Simulation summary

formula, symmetry, method, result
CaMnO2, "P4/mmm, No. 123", r2SCAN+U, net magnetic moment μ 0.00 μB per atom
Tl5BiS4, "C2/m, No. 12", r2SCAN+rVV10, hole eff. mass (b direction) 0.41 mₑ; hole eff. mass (3° from ab-plane normal) 0.44 mₑ; valence-band hole effective mass at an angle of 3° to a 0.62 mₑ
GaZr3N2, P63/mmc, hybrid DFT (HSE06), calculated band gap E_g 0.00 eV
BaY4Al5, "P4/mmm, No. 123", DFT (r2SCAN), CIELAB lightness 82; redness (a*) -1; b* 1; metric chroma C*_ab 1
In3Ga9Sn2, "Immm, No. 71", DFT (r2SCAN), orbital-resolved DOS at E_F for In 5s (eV⁻¹ per In atom) 0.12; orbital-resolved DOS at E_F for In 5p (eV⁻¹ per In atom) 0.23; orbital-resolved DOS at E_F for Ga 4s (eV⁻¹ per Ga atom) 0.091; orbital-resolved DOS at E_F for Ga 4p (eV⁻¹ per Ga atom) 0.26; orbital-resolved DOS at E_F for Sn 5s (eV⁻¹ per Sn atom) 0.082; orbital-resolved DOS at E_F for Sn 5p (eV⁻¹ per Sn atom) 0.31
BaV(BO3)2, "R-3, No. 148", r2SCAN+U, formation energy -2.83 eV atom⁻¹
SmSI, "R-3m, No. 166", r2SCAN+rVV10, incompressibility 26 GPa
KYO2, P63/mmc, DFT (r2SCAN), valence-band hole effective mass within the ab plane 2.6 mₑ; hole effective mass along [001] 11 mₑ